Calculated properties

Formula  Method  Remark  Result
Ga substituting for one Al atom at a depth of 2.1 Å in Al/Co-terminated CoAl(110)  rev-vdW-DF2  this method missed its lab check on pure metals; run without spin, though it may be magnetic  ΔE for host + GaH3(g) → host with Ga in place of one Al + 3/2 H2(g) + Al(s) -0.91 eV; impurity segregation energy, E(this site) − E(same site type 4.1 Å deep) -0.06 eV
B in place of one Mo atom 4.4 Å below the Mo(110) surface  RPBE on rescaled rev-vdW-DF2 geometries  the same calculation in rev-vdW-DF2 missed its lab check on pure metals  ΔE for host + BH3(g) → host with B in place of one Mo + 3/2 H2(g) + Mo(s) 1.05 eV
substitutional Ag impurity at a lattice site 2.3 Å beneath the (111) surface of Pd  BEEF-vdW on rescaled rev-vdW-DF2 geometries  the same calculation in rev-vdW-DF2 missed its lab check on pure metals  substitution energy of Ag for Pd relative to bulk Ag and bulk Pd -0.12 eV; impurity segregation energy, E(this site) − E(same site type 4.5 Å deep) -0.06 eV
θ-CuAl2(001) slab with one Ag atom substituted at the Cu site 3.5 Å below its Al-terminated surface  rev-vdW-DF2  this method missed its lab check on pure metals  substitution energy of Ag for Cu relative to bulk Ag and bulk Cu 0.73 eV